| Compound | System | Method | Remark | Bader charge of Ru (ground state) [e] | Bader charge of Ru (with the core hole, counting its charge) [e] | Range of the initial-state Ru 3d5/2 shifts over the like atoms (highest less lowest) [eV] |
|---|---|---|---|---|---|---|
| clean RuAl(110) surface | surface Ru atom (bonded to 6 Al and 4 Ru, and to I of the adsorbate; level with the adsorbate-free surface's top heavy atom; one of 6 alike) beside reacted TiI4 (split into I3Ti (on Al and Ru) and I (on Al and Ru)), coverage 1.00 per nm² | r²SCAN on r²SCAN+rVV10 geometries | other products may be lower | -1.68 | -1.54 | 0.08 |
| 1 ML H(fcc)/Ru(0001) | surface Ru atom (bonded to 2 H and 9 Ru, and to O of the adsorbate; level with the adsorbate-free surface's top heavy atom; one of 3 alike) beside reacted RuO4 (turned into HO4Ru (with H from the slab, on Ru)), coverage 0.99 per nm² | r²SCAN on r²SCAN+rVV10 geometries | other products may be lower | 0.28 | -0.04 | 0.07 |